Formula  Space group  System  Theory  Lowest optical phonon at the zone centre (negative if imaginary) [cm⁻¹]
Sr2AuSb  P4/mmm, No. 123  -  AM05  40.16
MgPd5  Cmmm, No. 65  under 4.5 GPa pressure  DFT (PBEsol)  132.2